Calculated properties

At the rev-vdW-DF2 level, *IrF6 → *IrF5 + *F on Ir(211) predosed with fluorine to 11.0 atoms nm⁻² (simulation cell of 1.09 nm² in the surface plane) (remark: this method missed its lab check on clean surfaces' barriers; the layer rearranges into a higher form than its reference, and a lower one may exist; the barrier may be too high, as the path starts above the reactants' lowest state; a lower path, on which other bonds change too, may exist) shows an activation energy (Ea) relative to the adsorbed reactant state of 0.91 eV.

According to RPBE//rev-vdW-DF2, the step Mo((CH3)3CN)2(N(CH3)2)2* ⟶ Mo((CH3)3CN)(N(CH3)2)2* + (CH3)3CN* over Mo(110) bearing 9.1 × 10¹⁴ CO cm⁻² (simulation cell of 1.75 nm² in the surface plane) (remark: the barrier may be far too high, as the path may not begin at the reactant's lowest pose; the layer rearranges into a higher form than its reference, and a lower one may exist; only an estimate, as no saddle converged; the reactant is unbound in this method, so this means little) has an activation energy (Ea) relative to the adsorbed reactant state of 6.21 eV.

According to r²SCAN+rVV10//rev-vdW-DF2, the surface reaction CF3C(O)2CC(CF3)O_ads → CC(CF3)O_ads + CF3C(O)O_ads over Rh(100) (remark: the same calculation in rev-vdW-DF2 missed its lab check) has an activation energy (Ea) relative to the adsorbed reactant state of 0.74 eV.

At the RPBE//rev-vdW-DF2 level, the surface reaction Ru(CH3)(CO)2_ads → Ru(CO)2_ads + CH3_ads over Ru(0001) (remark: a ligand is bound by another atom than usual) shows an activation energy (Ea) relative to the adsorbed reactant state of 0.58 eV.